Simulation summary

Crystal & Symmetry & Case & experimental value & Method & Remark & Theoretical band gap E$_g$ [eV] \\
\hline
monoclinic Si$_2$HCl$_5$ & P2$_1$/c & - & - & HSE06+D3 & - & 6.14 \\
tetragonal CsHBr$_2$ & I4/mcm & under +2.25% shear between [110] and [001] & - & HSE06 & - & 5.66 \\
triclinic C$_6$H$_5$ClN$_2$ & P$\bar{1}$ & at 2 GPa & - & LDA & - & 2.34 \\
Zr4C3O & R-3m & - & - & HSE06 & - & 0.00 \\
triclinic C$_{26}$H$_{26}$Br$_2$N$_2$O$_3$ & P$\bar{1}$ & - & - & HSE06+D3(BJ) & doubtful: the cell isn't fully relaxed & 1.77 \\
MnSnNi6 & P4/mmm & - & - & r2SCAN & - & 0.00 \\
trigonal Ba$_3$Mg$_2$Cu$_2$Bi$_4$ & P$\bar{3}$m1 & +2% biaxial (0001) strain at constant perpendicular cell length & - & B1WC & doubtful: the run may have ended in a false, metastable or unconverged electronic or spin state & 0.35 \\
trigonal Ni$_3$CuAl$_6$ & P3m1 & - & - & PBEsol & - & 0.00 \\
HgSnSTe & P2/m & - & - & HSE03 & - & 0.00 \\
monoclinic Cu$_6$Si$_2$O$_7$ & P2/c & - & - & evGW0@r2SCAN & - & 1.44 \\
tetragonal CClN & I4mm & at 4 GPa & - & HSE06+D3 & - & 6.02 \\
trigonal Ba$_3$Mg$_2$Cu$_2$As$_4$ & P$\bar{3}$m1 & at the lattice parameters of Ba$_3$Mg$_2$Cu$_2$Sb$_4$ & - & r2SCAN & - & 0.23 \\
InSbSeTe2 & R-3m & R-3m order with 33% unlike pairs & - & HSE06+D3(BJ) & - & 0.65 \\
tetragonal CaCoAgSi$_2$ & I$\bar{4}$m2 & - & - & HSE06 & - & 0.00 \\
orthorhombic yttrium scandate (YScO$_3$) & Pnma & uniaxial strain ε = -2% along [001] & YScO3 (phase not stated): band gap = 5.8 eV (film, co-sputtered on Ge) & HSE12s & - & 6.76 \\
Pb4SSeTe2 & P4/mmm & - & - & HSE06 & - & 0.57 \\
La3YSc2O9 & P3m1 & - & - & r2SCAN & - & 3.82 \\
Si8H19AlCl2N2 & P21, No. 4 & - & - & HSE06+D3 & - & 4.41 \\
CaLa3Au2Si2 & P1 & - & - & HSE06 & - & 0.00 \\
Nb2Co4AlGa & I-4m2 & - & - & PBEsol & - & 0.00 \\
tetragonal V$_2$GaS$_4$ & I4$_1$/amd & uniaxial strain ε = +2% along [110] & - & HSE06 & doubtful: the run may have ended in a false, metastable or unconverged electronic or spin state & 0.00 \\
orthorhombic GeSSe & Ima2 & at the lattice parameters of SiSSe & - & HSE06+D3 & - & 2.62 \\
tetragonal Ni$_9$ZnBi$_2$ & P4/mmm & - & - & LDA & - & 0.00 \\
hexagonal ScNi$_3$Ga$_2$ & P6$_3$/mmc & uniaxial strain ε = -1% along [0001] & - & HISS+SOC & - & 0.00 \\